Computed values

Formula, Symmetry, Method, Remark, Result
SrBi, Fm-3m, DFT-r2SCAN, the magnetic order is undecided, magnetic moment 0.25 μB/atom
Zr2BeP2, P63/mmc, DFT-r2SCAN, -, mass density 5.40 g/cm^3; energy relative to competing phases 112 meV atom⁻¹; E_coh 5.53 eV per atom; N(EF) 0.25 per eV per atom